{"compound": "tetragonal lithium yttrium telluride (LiYTe2)", "space_group": "I41/amd", "method": "PBEsol", "remark": "doubtful", "mean clamped-ion dielectric constant": 9.425, "static refractive index n(0) averaged over directions": 3.070}
{"compound": "cubic calcium scandium niobium oxide (Ca2ScNbO6)", "space_group": "Fm-3m", "method": "LDA", "mean clamped-ion dielectric constant": 5.131, "static refractive index n(0) averaged over directions": 2.265, "linear birefringence (e-ray index minus o-ray index)": 0.000}
{"compound": "orthorhombic Li4CuNBrCl", "space_group": "Imm2", "method": "r2SCAN+D4", "mean clamped-ion dielectric constant": 4.069, "static refractive index n(0) averaged over directions": 2.017}
{"compound": "tetragonal Sr4Sb2O", "space_group": "I4mm", "method": "r2SCAN", "remark": "doubtful: two programs disagree under PBEsol", "mean clamped-ion dielectric constant": 7.154, "static refractive index n(0) averaged over directions": 2.675}
{"compound": "monoclinic Cu2InGaW4O16", "space_group": "C2", "method": "PBEsol", "remark": "doubtful", "mean clamped-ion dielectric constant": 9.130, "static refractive index n(0) averaged over directions": 3.022}
{"compound": "tetragonal YSi2TaS8", "space_group": "I-4m2", "method": "PBEsol", "remark": "doubtful", "mean clamped-ion dielectric constant": 9.778, "static refractive index n(0) averaged over directions": 3.127}
{"compound": "tetragonal barium calcium tungsten sulfide (BaCaW2S8)", "space_group": "I-4", "method": "PBEsol", "remark": "doubtful", "mean clamped-ion dielectric constant": 6.804, "static refractive index n(0) averaged over directions": 2.608}
{"compound": "Sr2Bi2S5", "space_group": "C2/m", "method": "r2SCAN", "mean clamped-ion dielectric constant": 8.267, "static refractive index n(0) averaged over directions": 2.875}
{"compound": "tetragonal cesium barium antimonide (CsBaSb)", "space_group": "P4/nmm", "method": "PBEsol", "remark": "doubtful", "mean clamped-ion dielectric constant": 6.162, "static refractive index n(0) averaged over directions": 2.482}
{"compound": "triclinic Rb2Ga2Br5Cl", "space_group": "P1", "method": "r2SCAN+D3(BJ)-ATM", "mean clamped-ion dielectric constant": 2.809, "static refractive index n(0) averaged over directions": 1.676}
{"compound": "LiNbO3-type LiTaO3", "system": "-1.6% biaxial strain parallel to (10-10)", "method": "r2SCAN+D3(BJ)", "mean clamped-ion dielectric constant": 4.659, "static refractive index n(0) averaged over directions": 2.158, "observed": "unstrained LiTaO3 (R3c): electronic permittivity = 4.73 (single crystal, at 500 nm, in the basal plane, square of index near 500 nm, not long-wavelength limit), refractive index = 2.175 (single crystal, at 589 nm)"}
{"compound": "cubic CsRbNaIrCl6", "space_group": "F-43m", "method": "r2SCAN", "mean clamped-ion dielectric constant": 3.031, "static refractive index n(0) averaged over directions": 1.741, "linear birefringence (e-ray index minus o-ray index)": 0.000}
{"compound": "orthorhombic Ba4P2O", "space_group": "Cmce", "method": "AK13", "mean clamped-ion dielectric constant": 5.923, "static refractive index n(0) averaged over directions": 2.434}
{"compound": "BeCdGeS3O", "space_group": "P1", "method": "PBEsol", "mean clamped-ion dielectric constant": 5.952, "static refractive index n(0) averaged over directions": 2.440}
{"compound": "orthorhombic barium lead sulfide (BaPb3S4)", "space_group": "Cmmm", "method": "PBEsol", "remark": "doubtful", "mean clamped-ion dielectric constant": 12.05, "static refractive index n(0) averaged over directions": 3.471}
{"compound": "MgLaNS", "space_group": "P4/mmm", "method": "r2SCAN", "remark": "doubtful", "mean clamped-ion dielectric constant": 6.947, "static refractive index n(0) averaged over directions": 2.636}